Rh ad-cluster of 6 atoms on W(110), lowest in energy among the heaped or upright isomers by r2SCAN+rVV10 => shortest Rh-Rh bond length in the cluster 2.51 Å, closest contact with a surface W atom 2.41 Å, cluster net charge from Bader analysis -2.72 e, total Hirshfeld spin moment of the cluster 0.0 μB, binding energy of the cluster to the surface, relative to the free cluster in the same frozen geometry (positive if bound) 22.19 eV
hydroxylated m-ZrO2(-111) with 4.5 × 10¹⁴ bridging OH/cm², reaction O-H* + MoOCl4 → O-MoOCl3* + HCl, surface cell area 1.33 nm², p = 10 Pa by transition-state theory on HSE06-D3(BJ)//r2SCAN+rVV10 (remark: r2SCAN+rVV10 missed its lab check on sticking probabilities; a lower path may exist; includes a rearrangement of the surface; the adsorbed product is no minimum) => log10 of the site-normalized net reaction rate in s⁻¹ at 150 °C, with competing channels neglected 4.2, log10 of the site-normalized net reaction rate in s⁻¹ at 250 °C, with competing channels neglected 4.2, log10 of the site-normalized net reaction rate in s⁻¹ at 350 °C, with competing channels neglected 4.1, log10 of the site-normalized net reaction rate in s⁻¹ at 450 °C, with competing channels neglected 4.1
substrate-free 1L-InSe with one adsorbed F atom by dielectric-dependent range-separated hybrid r2SCAN => upper end of the range of stable charges 1 e, minimum stable charge state -1 e
gaseous WI2, name: tungsten diiodide by binary-encounter-Bethe (BEB) theory on Hartree-Fock orbitals with an ωB97M-V threshold (remark: not checked against measurements; Hartree-Fock's electronic state may differ from DFT's) => electron-impact total ionization cross section (TICS) at 8 eV 0.00924 Å², electron-impact total ionization cross section (TICS) at 10 eV 0.295 Å², electron-impact total ionization cross section (TICS) at 12 eV 1.70 Å², electron-impact total ionization cross section (TICS) at 15 eV 4.82 Å², electron-impact total ionization cross section (TICS) at 20 eV 8.85 Å², electron-impact total ionization cross section (TICS) at 30 eV 13.1 Å²